First-principles data

Q: What does DFT (r2SCAN) give for a CdSr electrode on a-ZrO₂ (remark: a learned potential made the glass; this method failed a lab check: effective work function on HfO₂)?
A: The gate electrode EWF is 3.553 eV.

Q: What does DFT (r2SCAN) give for a ZnSi electrode on a-HfO₂ (remark: a learned potential made the glass; this method failed a lab check: effective work function on HfO₂)?
A: The gate electrode EWF is 3.726 eV.